DFT results

Within hybrid DFT (HSE06), substitutional potassium on the aluminum site in α-aluminium trifluoride (remark: this charge state isn't settled) is found to have a minimum K–F interatomic distance in charge state +4 of 2.41 angstrom, an off-centre displacement of the K atom at charge +4 of 2.47 angstrom, a minimum K–F interatomic distance in charge state +1 of 2.22 angstrom, an off-centre displacement of the K atom at charge +1 of 1.06 angstrom, a minimum K–F interatomic distance in charge state 0 of 2.27 angstrom and an off-centre displacement of the K atom at charge 0 of 0.25 angstrom.